Calculated properties

At the r2SCAN+D3(BJ) level, NbMo3S8 (niobium molybdenum sulfide) [R3m] shows a volume of 18.0 Å³ per atom. According to PBEsol, pyrochlore V2Lu2O7 (-1.2% uniaxial strain along [110]) has a volume of 10.8 Å³ per atom.